Calculated properties

Mn3CuN (P-4m2) by DFT (r2SCAN) => DOS near E_F (about ±0.4 eV) 0.500 states/eV per atom, largest on-site spin moment 3.486 μ_B; vs lab value: Mn3CuN (tetragonal, P4/mmm): ordered moment 2.85 μB (for Mn, Mn I and II sites, approximate)
Pb₂HfNbO₆ (P4/mmm), P4/mmm order with 67% unlike pairs by revTPSS => DOS near E_F (about ±0.4 eV) 0.396 states/eV per atom
Nb₃Al₃C₅ (P6₃/mmc), on the lattice of Hf3Al3C5 by DFT (PBE) => DOS near E_F (about ±0.4 eV) 0.327 states/eV per atom
VRuN2 (P-6) by DFT (PBEsol) => DOS near E_F (about ±0.4 eV) 0.759 states/eV per atom
VSi5C6 (P-4m2), +0.75% uniaxial strain along [001] by GFN1-xTB (tight binding) => DOS near E_F (about ±0.4 eV) 0.385 states/eV per atom, ΔE vs. the undeformed cell 0.372 meV/atom, σ_uniaxial (tensile > 0) 1.359 GPa
ZrAu₄ (Pnma), +2.25% shear strain between [100] and [010] by DFT (PBE) => DOS near E_F (about ±0.4 eV) 0.335 states/eV per atom, ΔE vs. the undeformed cell 0.791 meV/atom, τ_shear 0.638 GPa
Ti₃W₃Al₂C₄ (P3m1), on the lattice of Zr3W3Al2C4 by optB86b-vdW => DOS near E_F (about ±0.4 eV) 0.475 states/eV per atom
Rh₅B₄ (P6₃/mmc), at 4 GPa by DFT (PBEsol) => DOS near E_F (about ±0.4 eV) 0.323 states/eV per atom